* Pb₂SrTe₃(112̄0) surface [P3̄m1], film thickness 9.2 Å: sX-LDA EA 3.28 eV